- low-cristobalite SiO2(101) (single-silanol coverage: 4.9 nm⁻²), band of the bend of OH bonded to Zr (mixed with the torsion of OH bonded to Si; one mode per cell) at the reacting site after the step Zr-O-H* + HfCl4 → Zr-O-HfCl3* + HCl (earlier: ZrCl4 binds at O-H and loses Cl as HCl, then H2O replaces the grafted group's Cl with OH, releasing HCl (three times)), cell area 1.6 nm²: PBEsol (remark: not checked against measurements; the product may have lower forms) infrared intensity (per cell, field normal to the surface) 7.3 km/mol
- Si(100)-(2×1):H with one H bonded to each Si of every dimer, band of the umbrella of CH3 bonded to C (6 modes per cell) at the reacting site after the step Si-H* + Mo(NtBu)2(NMe2)2 → Si-Mo(NtBu)2(NMe2)* + HNMe2, cell area 1.2 nm²: rev-vdW-DF2 (remark: not checked against measurements; the product may have lower forms) infrared intensity (per cell, field normal to the surface) 8.6 km/mol